Calculated properties

LDA gives CuNb [P63/mmc] a calculated band-gap energy of 0.00 eV.
PBEsol predicts that PbSn7O12 [P1] has a V/N of 14.2 A^3/atom.
HSE12+SOC gives BaSiO3 [R-3m] ((11-20) plane strained biaxially by +2.4%) a calculated band-gap energy of 5.49 eV.
LDA gives HfGe5N8 [F-43m] (remark: doubtful: it includes the strain energy of another functional's geometry) a mixing energy relative to Ge3N4 and Hf3N4 in the Fd-3m structure of 87.95 meV per atom.
WC gives CaSrGe2Se4 [P2/m] ((001) plane strained biaxially by +2.4%) a V/N of 25.9 A^3/atom.
PBEsol predicts that AgSrSi3 [I4mm] ((110) plane strained biaxially by -1.2%) (remark: without LO-TO splitting) has a highest phonon wavenumber at q = 0 (without LO–TO splitting) of 363 cm^-1.
HSE06 gives TiYN [P4/nmm] a formation enthalpy of -1.20 eV atom⁻¹.
r2SCAN predicts that Ta2Nb2W4B3C [Cm] has a density ρ of 13.54 g/cm³, a mean NN distance of 2.167 angstrom, a cell parameter a of 9.759 angstrom, a b of 6.232 angstrom, a unit-cell parameter c of 7.184 angstrom and an interaxial angle β in the conventional cell of 131.8 degrees.
PET-OMAD-S (machine-learned potential) gives Pd2MgCaSi2 [P-3m1] a V/N of 17.8 A^3/atom.
r²SCAN+rVV10 predicts that PbSn2GeSe2Te2 [Pm] has a directionally averaged hole effective mass (harmonic mean) of 0.379 m₀ and a highest zone-center phonon frequency of the computed cell of 194.0 cm^-1.
BLYP gives LaZn2Ca [Fm-3m] a V/N of 27.0 A^3/atom.
PBEsol predicts that Rh2IrMg6 [P-3m1] (remark: without LO-TO splitting) has a highest phonon wavenumber at q = 0 (without LO–TO splitting) of 339 cm^-1.
PBEsol gives VZr2B4 [Immm] ((001) plane strained biaxially by +1.2%) a DOS within ~0.2 eV of EF of 0.448 states/eV per atom, a ΔE vs. the undeformed cell of 3.888 meV per atom and an average of the two in-plane principal stresses (tension taken as positive) of 4.799 GPa.
HSE06 gives AlInPAs [Pmm2] (remark: without LO-TO splitting) a highest phonon wavenumber at q = 0 (without LO–TO splitting) of 417 cm^-1.
PBEsol gives ZnS [P3m1] (+1% biaxial strain in the (11-20) plane) a ΔE vs. the undeformed cell of 1.698 meV per atom and an average of the two in-plane principal stresses (tension taken as positive) of 1.412 GPa.
HSE06 predicts that Pb4CdSTe4 [R-3m] (+3% uniaxial strain along [1-100], other dimensions held) has a calculated minimum direct band gap of 1.111 eV, a ΔE vs. the undeformed cell of 5.187 meV per atom and an applied uniaxial stress (σ > 0 for tension) of 1.594 GPa.
LDA predicts that AlHfC2 [P4/mmm] has a min. optical phonon freq. at Γ (imag. as negative) of 152.2 cm^-1.
HSE06 predicts that Zn2NbMg [Fm-3m] has a DOS within ~0.2 eV of EF of 0.697 states/eV per atom, an average Fermi velocity of 3.954 10⁵ m/s, a C11 of 88.19 GPa, a C12 of 106.8 GPa and a C44 of 56.34 GPa.
PBEsol predicts that ScAgPb [F-43m] has a V/N of 23.2 A^3/atom.
r2SCAN predicts that ZnCd4STe4 [Cm] has a V/N of 31.6 A^3/atom.
TPSSh predicts that KHBr2 [R-3m] (-3.6% uniaxial deformation along [1-100]) has a V/N of 38.1 A^3/atom.
HISS gives AlPtIrTa [R3m] (remark: doubtful: it relaxed to a cell whose proportions differ from the given one's by over 8%) a V/N of 15.5 A^3/atom.
PBEsol predicts that AuSc2Hf [P4/mmm] has a C13 of 82.93 GPa, a C33 of 104.9 GPa, a C44 of 62.20 GPa, a νH of 0.323, an aggregate compressional wave velocity VP of 3.894 km/s and a vt (polycrystal) of 1.992 km/s.
MS2 predicts that PtNiMnSc [F-43m] (keeping the ScMnRhPt lattice) has a DOS within ~0.2 eV of EF of 0.707 states/eV per atom, an average Fermi velocity of 4.514 10⁵ m/s, a spin polarization P close to the Fermi level of -27.05 % and a largest local spin magnetic moment μ_spin of 4.071 Bohr magnetons.